Computed values

Within HSE06, tetragonal PaRb2O4 [I4/mmm] is found to have a theoretical E_g^dir of 0.94 eV.
Within r²SCAN+U, triclinic VNiO3 [P-1] is found to have a modulus of rigidity (G) of 91.8 GPa, a Young's modulus of 238 GPa, a transverse contraction ratio of 0.30, a crystallographic density D_x of 5.33 g/cm³, a bulk modulus B of 197 GPa and an elastic anisotropy index Aᵁ of 0.09.